## amorphous SiC:H with a hydrogen content of 42 at.% (simulation cell Si₄₀C₄₄H₆₀), reaction Si-CH3 + HF → Si-F + CH4 of one molecule with one Si-CH3 bond, local environment of one bond selected as typical: 1.88 Å long, 1 H and 3 C on the attacked Si, 3 H and 1 Si on the outgoing C, whose other bonds lie at 109°, 111° and 115° to it
r²SCAN+rVV10 results
remark: not checked against measurements; the glass is a bond-switching model
energy of the pre-reaction complex relative to the gas-phase molecule and the bare glass: 0.12 eV

## unsupported 8-cation-layer (110) slab cleaved from ferroelectric o-HfO₂ (Pca21), polar axis along c, clean surfaces
r²SCAN+rVV10 results
remark: not checked against measurements; the k-mesh can miss a band edge
electron affinity E_vac − EC (bulk EC, avg. of both faces): 1.23 eV